| Compound | Symmetry | System | Method | Remark | Result |
|---|---|---|---|---|---|
| orthorhombic TiSi4C5 | Imm2 | substitutional B on the C site (next to 4 Si), 1 in every 25 substituted | HSE | - | substitution energy 2.62 eV |
| tetragonal PuCu2Si2 | I4/mmm | (100) face, d_slab = 3.9 Å | GGA-PBEsol | not the ground state | surface energy γ 1.79 J/m^2 |